Simulation summary

We ran r2SCAN with spin–orbit coupling + Boltzmann transport with a constant mean free path on Y3Pd2Si3 in Cmcm (r2SCAN structure, axes a < b < c) (remark: the same calculation in r2SCAN missed its lab check; so anisotropic that a polycrystal's value can lie far from the mean) and found that its ordinary Hall coefficient for B ∥ a and ω$_{cτ}$ ≪ 1 at 295 K (R$_H$ < 0 for electrons) is -3.99 ×10⁻¹⁰ m³/C, its low-field ordinary Hall constant at 295 K for a field applied along the b direction (positive if hole-like) is 7.13 ×10⁻¹⁰ m³/C, its ordinary part of the weak-field Hall coefficient at 295 K for H//c (R$_H$ < 0 if electron-like) is 8.49 ×10⁻¹⁰ m³/C and its directionally averaged low-field Hall coefficient R$_0$ at T = 295 K is 3.88 ×10⁻¹⁰ m³/C. We ran PBEsol + Boltzmann transport with a constant relaxation time on Hf2Ni2Sn in P4/mbm (r2SCAN structure) (remark: the same calculation in r2SCAN missed its lab check on Hall coefficients for a constant mean free path; so anisotropic that a polycrystal's value can lie far from the mean) and found that its ordinary Hall coefficient for B ∥ a and ω$_{cτ}$ ≪ 1 at 295 K (R$_H$ < 0 for electrons) is 1.25 ×10⁻¹⁰ m³/C, its ordinary part of the weak-field Hall coefficient at 295 K for H//c (R$_H$ < 0 if electron-like) is 1.83 ×10⁻¹⁰ m³/C and its directionally averaged low-field Hall coefficient R$_0$ at T = 295 K is 1.44 ×10⁻¹⁰ m³/C. When TaH2 in Fm-3m (r2SCAN structure) is calculated with LAK + Boltzmann transport with a constant relaxation time (remark: the same calculation in r2SCAN missed its lab check on Hall coefficients for a constant mean free path), the ordinary low-field Hall coefficient R$_H$ at 295 K (negative for electrons) is -1.66 ×10⁻¹⁰ m³/C. When Nb$_3$Si in #82 (crystal structure from r2SCAN) is calculated with r2SCAN + Boltzmann transport with a constant relaxation time (remark: this method missed its lab check on Hall coefficients for a constant mean free path; a component's sign depends on the scattering that is assumed), the ordinary Hall coefficient for B ∥ a and ω$_{cτ}$ ≪ 1 at 295 K (R$_H$ < 0 for electrons) is -2.64 ×10⁻¹⁰ m³/C, the ordinary part of the weak-field Hall coefficient at 295 K for H//c (R$_H$ < 0 if electron-like) is 5.42 ×10⁻¹⁰ m³/C and the directionally averaged low-field Hall coefficient R$_0$ at T = 295 K is 0.043 ×10⁻¹⁰ m³/C. We ran PBEsol + Boltzmann transport with a constant mean free path on Mg$_5$Tl$_2$ in #72 (DFT-r2SCAN optimised structure, c$_0$ < a$_0$ < b$_0$) (remark: the same calculation in r2SCAN missed its lab check) and found that its ordinary Hall coefficient for B ∥ a and ω$_{cτ}$ ≪ 1 at 295 K (R$_H$ < 0 for electrons) is -1.99 ×10⁻¹⁰ m³/C, its low-field ordinary Hall constant at 295 K for a field applied along the b direction (positive if hole-like) is -0.777 ×10⁻¹⁰ m³/C, its ordinary part of the weak-field Hall coefficient at 295 K for H//c (R$_H$ < 0 if electron-like) is 0.435 ×10⁻¹⁰ m³/C and its directionally averaged low-field Hall coefficient R$_0$ at T = 295 K is -0.778 ×10⁻¹⁰ m³/C. We ran r2SCAN with spin–orbit coupling + Boltzmann transport with a constant relaxation time on CuSi$_4$Zr$_2$ in #63 (DFT-r2SCAN optimised structure, c$_0$ < a$_0$ < b$_0$) (remark: the same calculation in r2SCAN missed its lab check on Hall coefficients for a constant mean free path; a component's sign depends on the scattering that is assumed; so anisotropic that a polycrystal's value can lie far from the mean) and found that its ordinary Hall coefficient for B ∥ a and ω$_{cτ}$ ≪ 1 at 295 K (R$_H$ < 0 for electrons) is 8.02 ×10⁻¹⁰ m³/C, its low-field ordinary Hall constant at 295 K for a field applied along the b direction (positive if hole-like) is -0.623 ×10⁻¹⁰ m³/C, its ordinary part of the weak-field Hall coefficient at 295 K for H//c (R$_H$ < 0 if electron-like) is 11.7 ×10⁻¹⁰ m³/C and its directionally averaged low-field Hall coefficient R$_0$ at T = 295 K is 6.38 ×10⁻¹⁰ m³/C. We ran LAK + Boltzmann transport with a constant mean free path on In$_2$PtSr in #63 (relaxed using the r2SCAN functional, a the shortest axis and b the longest) (remark: the same calculation in r2SCAN missed its lab check) and found that its ordinary Hall coefficient for B ∥ a and ω$_{cτ}$ ≪ 1 at 295 K (R$_H$ < 0 for electrons) is -5.57 ×10⁻¹⁰ m³/C, its low-field ordinary Hall constant at 295 K for a field applied along the b direction (positive if hole-like) is 1.97 ×10⁻¹⁰ m³/C, its ordinary part of the weak-field Hall coefficient at 295 K for H//c (R$_H$ < 0 if electron-like) is -2.62 ×10⁻¹⁰ m³/C and its directionally averaged low-field Hall coefficient R$_0$ at T = 295 K is -2.07 ×10⁻¹⁰ m³/C. We ran RPBE + Boltzmann transport with electron-phonon scattering on B1 LaS (remark: the same calculation in r2SCAN missed its lab check on Hall coefficients for a constant mean free path; without dispersion, so weakly bound layers or chains may lie too far apart) and found that its ordinary low-field Hall coefficient R$_H$ at 295 K (negative for electrons) is -3.01 ×10⁻¹⁰ m³/C and its phonon-limited Hall mobility μ$_H$ at 295 K is 15 cm²/Vs. We ran r2SCAN + Boltzmann transport with a constant mean free path on ThCr2Si2-type BaRu2As2 in I4/mmm (r2SCAN structure) (remark: this method missed its lab check) and found that its ordinary Hall coefficient for B ∥ a and ω$_{cτ}$ ≪ 1 at 295 K (R$_H$ < 0 for electrons) is 6.30 ×10⁻¹⁰ m³/C, its ordinary part of the weak-field Hall coefficient at 295 K for H//c (R$_H$ < 0 if electron-like) is -4.24 ×10⁻¹⁰ m³/C and its directionally averaged low-field Hall coefficient R$_0$ at T = 295 K is 2.79 ×10⁻¹⁰ m³/C. We ran HSE06 + Boltzmann transport with a constant relaxation time on AuCd3 in P63cm (r2SCAN structure) (remark: the same calculation in r2SCAN missed its lab check on Hall coefficients for a constant mean free path) and found that its ordinary Hall coefficient for B ∥ a and ω$_{cτ}$ ≪ 1 at 295 K (R$_H$ < 0 for electrons) is 1.92 ×10⁻¹⁰ m³/C, its ordinary part of the weak-field Hall coefficient at 295 K for H//c (R$_H$ < 0 if electron-like) is -0.297 ×10⁻¹⁰ m³/C and its directionally averaged low-field Hall coefficient R$_0$ at T = 295 K is 1.18 ×10⁻¹⁰ m³/C. When CaPdSi in P21/c (r2SCAN structure, axes b < a < c) is calculated with HSE06 + Boltzmann transport with a constant relaxation time (remark: the same calculation in r2SCAN missed its lab check on Hall coefficients for a constant mean free path; a component's sign depends on the scattering that is assumed), the directionally averaged low-field Hall coefficient R$_0$ at T = 295 K is 7.02 ×10⁻¹⁰ m³/C. When CsCl-type GaIr in #221 (crystal structure from r2SCAN) is calculated with r2SCAN + Boltzmann transport with a constant relaxation time (remark: this method missed its lab check on Hall coefficients for a constant mean free path; the mean Hall coefficient's sign depends on the scattering that is assumed), the ordinary low-field Hall coefficient R$_H$ at 295 K (negative for electrons) is 2.26 ×10⁻¹⁰ m³/C. When tetra-auricupride (AuCu) (crystal structure from r2SCAN) is calculated with r2SCAN with spin–orbit coupling + Boltzmann transport with a constant mean free path (remark: the same calculation in r2SCAN missed its lab check; the lattice has imaginary phonons at 295 K in one or more functionals), the ordinary Hall coefficient for B ∥ a and ω$_{cτ}$ ≪ 1 at 295 K (R$_H$ < 0 for electrons) is -0.359 ×10⁻¹⁰ m³/C, the ordinary part of the weak-field Hall coefficient at 295 K for H//c (R$_H$ < 0 if electron-like) is -0.664 ×10⁻¹⁰ m³/C and the directionally averaged low-field Hall coefficient R$_0$ at T = 295 K is -0.460 ×10⁻¹⁰ m³/C. When AuNa$_2$ in #140 (crystal structure from r2SCAN) is calculated with r2SCAN + Boltzmann transport with a constant mean free path (remark: this method missed its lab check; a component's sign depends on the scattering that is assumed; the bands' parts of the mean Hall coefficient nearly cancel, so unequal scattering could change even its sign; so anisotropic that a polycrystal's value can lie far from the mean), the ordinary Hall coefficient for B ∥ a and ω$_{cτ}$ ≪ 1 at 295 K (R$_H$ < 0 for electrons) is -2.05 ×10⁻¹⁰ m³/C, the ordinary part of the weak-field Hall coefficient at 295 K for H//c (R$_H$ < 0 if electron-like) is -0.978 ×10⁻¹⁰ m³/C and the directionally averaged low-field Hall coefficient R$_0$ at T = 295 K is -1.69 ×10⁻¹⁰ m³/C. When BBe$_4$ in #129 (crystal structure from r2SCAN) is calculated with HSE06 + Boltzmann transport with a constant relaxation time (remark: the same calculation in r2SCAN missed its lab check on Hall coefficients for a constant mean free path; so anisotropic that a polycrystal's value can lie far from the mean), the ordinary Hall coefficient for B ∥ a and ω$_{cτ}$ ≪ 1 at 295 K (R$_H$ < 0 for electrons) is 0.542 ×10⁻¹⁰ m³/C, the ordinary part of the weak-field Hall coefficient at 295 K for H//c (R$_H$ < 0 if electron-like) is -1.04 ×10⁻¹⁰ m³/C and the directionally averaged low-field Hall coefficient R$_0$ at T = 295 K is 0.014 ×10⁻¹⁰ m³/C. We ran LAK + Boltzmann transport with a constant mean free path on Y2Al3Si2 in C2/m (r2SCAN structure, axes b < c < a) (remark: the same calculation in r2SCAN missed its lab check) and found that its directionally averaged low-field Hall coefficient R$_0$ at T = 295 K is 4.98 ×10⁻¹⁰ m³/C.